Ru (P63/mmc, No. 194), Cr_Ru at the unstable stacking fault along the 1/3[1-100] slip path on (0001) | RPBE on r²SCAN geometries (remark: not checked against measurements; this method finds another magnetic state) | segregation energy at the site closest to the fault plane (negative = bound): 0.001 eV
aqueous Si-Ge scission with HCl as the etching species (SiH2(GeH3)-GeH3 cluster for SiGe), 3 more waters included explicitly, 1 mol dm⁻³ etchant with its components already associated, proceeds directly with no adduct | B3LYP-D4/C-PCM (remark: this method missed its lab check; rough, as its top isn't a saddle; ωB97M-V's barriers for Ge and SiGe are far above those from measured etch rates) | rise in G at 25 °C evaluated between the same two points as the ωB97M-V barrier: 123.0 kJ/mol